DFT results

Compound, Symmetry, Case, Method, Remark, Energy of substitution [eV]
delta′-dititanium nitride, -, "Sr substituting for Ti, 1 in 20", r²SCAN+D3(BJ), -, 4.4
rhombohedral KNCO, "R3m, No. 160", "Ge substituting for N, 1 in 16", r2SCAN meta-GGA, doubtful: it includes the strain energy of another functional's geometry, 4.2
tetragonal Al7Cu, "P4/mmm, No. 123", "Li substituting for Cu, 1 in 4", HSE06 hybrid DFT, doubtful: it includes the strain energy of another functional's geometry, -0.1
Au2Ag7, P-62m, "Pt substituting for Ag (11-fold site), 1 in 21", rVV10, doubtful: it includes the strain energy of another functional's geometry, -0.1
Sr4HgPb2, R-3m, "Ge substituting for Pb, 1 in 8", HSE06 hybrid DFT, doubtful: it includes the strain energy of another functional's geometry, 0.3
Ti2HgCl4, P-1, "S substituting for Cl (site 2 of 2), 1 in 16", DFT-LDA, doubtful: it includes the strain energy of another functional's geometry, 1.1
chalcopyrite copper gallium sulfide, -, "Sb substituting for S, 1 in 16", rMS-RPBEl, doubtful: it includes the strain energy of another functional's geometry, 1.9
CrFeIr2, Pmm2, "Mo substituting for Cr, 1 in 8", SevenNet-0 (machine-learned potential), -, -0.3